First-principles data

crystal  symmetry  system  theory  remark  result
cubic Fe9Se7S  F-43m  -  GGA-PBEsol  doubtful  ΔE_f -0.24 eV/atom
IrCoGe2  P4/mmm  (110) surface, 4.1 Å film  vdW-DF2  -  work function 5.13 eV
cubic Mn2CoGe  F-43m  Hf incorporated on the Co sublattice (Hf_Co), 1/8 substitution  GGA-PBEsol  doubtful: the cells may be in different spin or electronic states, so their differences needn't come from the stated change  near-E_F spin polarization 46.99 %; cell spin magnetic moment 23.76 μ_B
tetragonal KNa2NiO2  I4/mmm  -  r2SCAN-L  -  magnetic moment 0.17 μ_B/atom
Cd2ZnS2Te  Imm2  (010) surface, 4.2 Å film  GGA-PBEsol  -  ionization energy 4.93 eV
orthorhombic In3GaP3As  Amm2  neutral Ga-on-As antisite (Ga_As), 32-atom host supercell  r2SCAN+D3(BJ)  doubtful: the moment doesn't fit the electron count, so bands are partly filled on this k-mesh  calculated width of the largest electronic gap close to E_F 0.477 eV; calculated highest occupied to lowest unoccupied eigenvalue gap 0.000 eV
In3Ga2As3Sb2  F222  Ge substituting for Ga, 1 in 6  SG4  doubtful: it includes the strain energy of another functional's geometry  ΔE_sub 0.86 eV
monoclinic CrRu2(0 0 1)  C2/m  thickness t = 6.0 Å  LDA  doubtful: it includes the strain energy of another functional's geometry  surface energy γ 3.81 J m-2
rhombohedral Co3Cu4  R3  -  PBEsol+DMFT  -  long-time d-shell moment in the paramagnet (maximum over sites) 0.983 μ_B; largest unscreened (instantaneous) d-shell local moment 1.625 μ_B; quasiparticle mass renormalisation 2.637
trigonal AuInBi  P3m1  Zn incorporated on the In sublattice (Zn_In) (site 1 of 3), 1/12 substitution  r²SCAN  -  ΔE_sub 0.16 eV
rhombohedral Cr3Fe(0001)  R-3m  thickness t = 4.8 Å  GGA-PBEsol  -  average DOS within approximately ±0.2 eV of the Fermi level 1.097 states/eV per atom; near-E_F spin polarization -14.63 %; largest single-site spin moment (m_max) 2.424 μ_B
B20 NiSi  P213  Ti incorporated on the Si sublattice (Ti_Si), 1/16 substitution  r²SCAN  -  lattice parameter a 4.485 Å; avg. dopant–NN distance (7 neighbors) 2.578 Å; volume change per atom 1.298 %
Nb4O5  P42/nmc  V substituting for Nb, 1 in 16  r²SCAN  -  ΔE_sub 0.57 eV
tetragonal Ca2Pd4PAs3  P-4m2  neutral B interstitial (B_i), 40-atom host supercell  r²SCAN  -  average DOS within approximately ±0.4 eV of the Fermi level 0.360 states/eV per atom
rhombohedral KNbO3(10-11)  R-3  thickness t = 9.1 Å  r²SCAN  -  ionization energy 6.14 eV
TaMo3Se6Te2  P1  I substituting for Te (next to 1 Mo and 2 Ta), 1 in 4  HISS  -  average DOS within approximately ±0.4 eV of the Fermi level 0.156 states/eV per atom
monoclinic Sn3Si4C3  Cm  neutral C-on-Si antisite (C_Si) (next to 4 Si), relative to the pure elements, supercell of 30 atoms  N12  doubtful: it includes the strain energy of another functional's geometry  ΔE_f 0.81 eV
YNi3Ga2  P6/mmm  Ca substituting for Y (6-fold site), 1 in 6  HSE  -  ΔE_sub 0.61 eV
orthorhombic Pt3Au(1 1 0)  Pmmm  thickness t = 11.4 Å  r²SCAN  -  work function 5.68 eV
rhombohedral CuFeSb  R3m  -  PBEsol+DMFT  -  long-time d-shell moment in the paramagnet (maximum over sites) 2.520 μ_B; largest unscreened (instantaneous) d-shell local moment 2.716 μ_B
Y3Ru2Au  P4/mmm  -  r²SCAN  -  lattice parameter a 3.427 Å; lattice constant c 10.58 Å
La6BiSe5  C2/m  Cl substituting for Se (site 1 of 3), 1 in 15  GGA-PBEsol  -  average DOS within approximately ±0.4 eV of the Fermi level 0.590 states/eV per atom
hexagonal ScGaAl  P-6m2  W incorporated on the Sc sublattice (W_Sc), 1/12 substitution  r²SCAN  doubtful  ΔE_sub 3.15 eV
hexagonal YPt2Ni3  P6/mmm  neutral Ni-on-Pt antisite (Ni_Pt), relative to the pure elements, supercell of 36 atoms  PET-OMat-S (machine-learned potential)  -  ΔE_f 0.70 eV
orthorhombic Ra2PdO3(0 1 0)  Immm  thickness t = 8.2 Å  r2SCAN+D3(BJ)-ATM  -  ionization energy 2.80 eV
orthorhombic Cd2SSe(1 0 0)  Pmmn  thickness t = 5.8 Å  SevenNet-l3i5 (machine-learned potential)  -  surface energy γ 0.62 J m-2
monoclinic Hg2Zn2SeTe3  Pm  neutral missing Hg atom (v_Hg) (site 4 of 4), relative to the pure elements, supercell of 32 atoms  LDA  doubtful: it includes the strain energy of another functional's geometry  ΔE_f 1.68 eV
Ti2V2Cr  Fmmm  -  GGA-PBEsol  -  average volume per atom 13.9 Å³/atom
monoclinic InGa3As2Sb2  Cm  -  r²SCAN  -  lattice parameter a 14.09 Å; unit-cell edge length b 4.258 Å; lattice constant c 7.358 Å; interaxial angle β in the conventional cell 99.91 degrees
rhombohedral Hf2ZnN(11-20)  R-3m  thickness t = 9.6 Å  HSE  doubtful: it includes the strain energy of another functional's geometry  surface energy γ 2.10 J m-2
monoclinic Ta3TiP4  C2  -  PET-OMat-S (machine-learned potential)  -  average volume per atom 15.8 Å³/atom
trigonal NaLiCuF6(11-20)  P312  thickness t = 5.0 Å  GGA-PBEsol  -  CBM depth below vacuum 7.32 eV